Computed values

the gas-phase reaction W(OEt)6 → WH(OEt)5 + MeCHO | ωB97M-V//PBE0-D3(BJ) (remark: not checked against measurements) | activation enthalpy at 298 K (one step): 222.1 kJ/mol | Gibbs energy of activation at 298 K and 1 bar (one step): 226 kJ/mol | Gibbs energy of activation at 500 K and 1 bar (one step): 228 kJ/mol | Gibbs energy of activation at 700 K and 1 bar (one step): 229 kJ/mol
gas-phase reaction Si(CH3)3(OCH3) + Si(NH2)4 → Si(CH3)3(NHSi(NH2)3) + CH3OH, second reactant: a molecular model of an amino group; surface modeled: silicon nitride | PBE0-D3(BJ)//ωB97X-D3(BJ) (remark: not checked against measurements) | activation enthalpy at 298 K (from separated reactants, singlet path): 122.7 kJ/mol
the gas-phase abstraction Ga(C2H5)3 + H → Ga(C2H4)(C2H5)2 + H2 | PW6B95-D3(BJ)//ωB97X-D3(BJ) (remark: the same calculation in ωB97M-V missed its lab check on activation energies) | activation enthalpy at 298 K (from separated reactants, doublet path): 4.5 kJ/mol
the gas-phase reaction SnMe3(tBu) → SnHMe3 + Me2C=CH2 | PBE0-D3(BJ) (remark: not checked against measurements) | activation enthalpy at 298 K (one step): 321.3 kJ/mol | activation entropy at 298 K and 1 bar (one step): 7 J/(mol K)
gas-phase reaction Ru(C2H5)Cp(CO) + SiH(OSiH3)3 → RuH(Si(OSiH3)3)(C2H5)Cp(CO), second reactant: a molecular model of a hydride; surface modeled: silica | PBE0-D3(BJ)//ωB97X-D3(BJ) (remark: not checked against measurements) | activation enthalpy at 298 K (from separated reactants, singlet path): 34.6 kJ/mol
gas-phase reaction MoI4 + SiH4 → MoHI3 + SiH3I | PBE0-D3(BJ) (remark: not checked against measurements; oxidative addition wasn't searched) | activation enthalpy at 298 K (one step, from separated reactants): 71.3 kJ/mol | activation entropy at 298 K and 1 bar (one step, from separated reactants): -137 J/(mol K)
gas-phase addition MoO2(acac)2 + SiH4 → MoH(O)(SiH3O)(acac)2, acac: acetylacetonate | PBE0-D3(BJ)//ωB97X-D3(BJ) (remark: not checked against measurements) | activation enthalpy at 298 K (from separated reactants, singlet path): 116.1 kJ/mol
gas-phase Si₂H₆ activation by RhCl(CO)₂ through oxidative addition to yield Rh(SiH₃)₂Cl(CO)₂ | CCSD(T)//ωB97X-D3(BJ) (remark: the same calculation in ωB97M-V missed its lab check on activation energies; its basis overbinds saddles with such heavy atoms, so the barrier is probably too low) | activation enthalpy at 298 K (from separated reactants, singlet path): -71.9 kJ/mol
gas-phase reaction MoO₂Cl₂ + H₂O₂ → MoO₂(OOH)Cl + HCl | PW6B95-D3(BJ)//ωB97X-D3(BJ) (remark: the same calculation in ωB97M-V missed its lab check on activation energies) | activation enthalpy at 298 K (from separated reactants, singlet path): 45.9 kJ/mol
the gas-phase reaction Al(N(CH3)2)2(MeCp) → AlH(N(CH3)2)2 + cyclo[C(CH2)CHCHCHCH] | ωB97M(2)//PBE0-D3(BJ) (remark: the same calculation in ωB97M-V missed its lab check on main-group barriers; a bond opens before this saddle, over an unknown barrier) | activation enthalpy at 298 K (one step): 211.9 kJ/mol
gas-phase insertion TiCpCl3 + SiCl2 → Ti(SiCl3)CpCl2 | ωB97M-V//ωB97X-D3(BJ) (remark: this method missed its lab check on activation energies) | activation enthalpy at 298 K (from separated reactants, singlet path): -12.7 kJ/mol
the gas-phase reaction Y(MeCp)3 + HF → Y(MeCp)2F + MeCpH | ωB97M-V (remark: not checked against measurements; the reactants first form a complex; the barrier from the reactants' complex may be much higher) | activation enthalpy at 298 K (one step, from separated reactants): -33.2 kJ/mol | Gibbs energy of activation at 298 K and 1 bar (one step, from separated reactants): 5 kJ/mol | Gibbs energy of activation at 500 K and 1 bar (one step, from separated reactants): 32 kJ/mol | Gibbs energy of activation at 700 K and 1 bar (one step, from separated reactants): 60 kJ/mol | activation entropy at 298 K and 1 bar (one step, from separated reactants): -128 J/(mol K)